Q: What does PBEsol give for LaNi₂SnP(100) [P4/nmm, tetragonal] (4.3 Å thin film)?
A: The surface energy γ is 1.1 J m-2.

Q: What does PBEsol give for the (001) surface of MnP-type NiSi [Pnma] (13.8 Å film)?
A: The surface energy γ is 2.1 J m-2.

Task: estimate the optB86b-vdW result for Ru₃Ni(112̄0) [P6̄m2, hexagonal] (8.0 Å thin film) (remark: doubtful: it includes the strain energy of another functional's geometry).
Answer: surface energy γ 3.4 J m-2

Q: What does PET-MAD-S 1.6 (machine-learned potential) give for the (001) surface of IrPt [I41/amd] (11.6 Å film)?
A: The surface energy γ is 2.5 J m-2.

Task: estimate the WC result for the (001) facet of SrSeO₃ (strontium selenite) [P2₁/m, monoclinic] (18.7 Å thin film) (remark: doubtful: it includes the strain energy of another functional's geometry).
Answer: surface energy γ 0.3 J m-2

Task: estimate the r2SCAN+rVV10 result for BaBi₃(111) [Pm3̄m, cubic] (11.7 Å thin film) (remark: doubtful: it includes the strain energy of another functional's geometry).
Answer: surface energy γ 0.5 J m-2

Task: estimate the r²SCAN result for the (110) surface of TaCu2Al [P4mm] (6.0 Å film).
Answer: surface energy γ 2.1 J m-2

Task: estimate the vdW-DF2 result for the (11-20) surface of rock-salt SnTe [Fm-3m] (13.3 Å film) (remark: doubtful: it includes the strain energy of another functional's geometry).
Answer: surface energy γ 0.2 J m-2

Q: What does r²SCAN give for Ag₂Sn₃Se₈(100) [C2/m, monoclinic] (12.5 Å thin film)?
A: The surface energy γ is 0.0 J m-2.

Task: estimate the PET-MAD-S 1.6 (machine-learned potential) result for TiAu₂Zn₂(001) [Cmcm, orthorhombic] (4.3 Å thin film).
Answer: surface energy γ 1.1 J m-2

Q: What does PET-MAD-S 1.6 (machine-learned potential) give for NaMg₂AlSe₄(100) [I4̄2m, tetragonal] (6.3 Å thin film)?
A: The surface energy γ is 0.6 J m-2.

Task: estimate the r2SCAN+SOC result for Y₃GeTe₂(100) [Immm, orthorhombic] (4.2 Å thin film) (remark: doubtful: it includes the strain energy of another functional's geometry).
Answer: surface energy γ 0.9 J m-2

Q: What does rev-vdW-DF2 give for Sc₂Co₂Zn(100) [Immm, orthorhombic] (7.9 Å thin film) (remark: doubtful: it includes the strain energy of another functional's geometry)?
A: The surface energy γ is 1.8 J m-2.

Task: estimate the LDA result for the (101) facet of CuAlSe₂ (copper aluminum diselenide) [P4₂/m, tetragonal] (8.3 Å thin film) (remark: doubtful: it includes the strain energy of another functional's geometry).
Answer: surface energy γ 0.4 J m-2

Q: What does WC give for Ba₄CaAg(110) [P4/mmm, tetragonal] (11.6 Å thin film) (remark: doubtful: it includes the strain energy of another functional's geometry)?
A: The surface energy γ is 0.5 J m-2.

Q: What does HISS give for La₃CSb(101̄0) [P6₃/mmc, hexagonal] (18.1 Å thin film) (remark: doubtful: it includes the strain energy of another functional's geometry)?
A: The surface energy γ is 0.5 J m-2.

Task: estimate the vdW-DF2 result for the (110) surface of CsClF [I4/mmm] (6.0 Å film) (remark: doubtful: it includes the strain energy of another functional's geometry).
Answer: surface energy γ 0.2 J m-2

Q: What does optPBE-vdW give for In₄AlP₄As(100) [I4̄m2, tetragonal] (4.1 Å thin film) (remark: doubtful: it includes the strain energy of another functional's geometry)?
A: The surface energy γ is 0.6 J m-2.

Q: What does LDA give for C1b NiMnSb(110) (10.3 Å thin film)?
A: The surface energy γ is 1.7 J m-2.

Task: estimate the r²SCAN result for LaNi₂SbN(100) [Cmcm, orthorhombic] (7.5 Å thin film).
Answer: surface energy γ 1.2 J m-2

Q: What does r²SCAN give for AuAg₂(100) [Immm, orthorhombic] (7.1 Å thin film)?
A: The surface energy γ is 1.1 J m-2.

Q: What does EAM (force field) give for FeNi₄Al(100) [C2/m, monoclinic] (7.6 Å thin film)?
A: The surface energy γ is 1.8 J m-2.

Task: estimate the r²SCAN result for Cs₄Cl₃Br(100) [I4/mmm, tetragonal] (10.5 Å thin film).
Answer: surface energy γ 0.1 J m-2

Task: estimate the HISS result for TiRh(001) [Cmcm, orthorhombic] (8.5 Å thin film) (remark: doubtful: it includes the strain energy of another functional's geometry).
Answer: surface energy γ 2.4 J m-2